DFT results

zincblende GaAs, missing As atom (v_As), charge 0, spin 1/2, about Cs symmetry, nucleus: As with 4 Ga at 2.44 to 2.48 Å, 2.48 Å from the atom with the most spin, mean of 2 alike; r2SCAN on HSE06 geometries (remark: this charge is never the stable one; the isotropic part lacks core polarization; in a test radical the isotropic part was over 25% off the all-electron value); isotropic hyperfine coupling to arsenic-75: 126 MHz; ⁷⁵As dipolar hyperfine coupling A_dip (A∥ = A_iso + 2A_dip): 17.6 MHz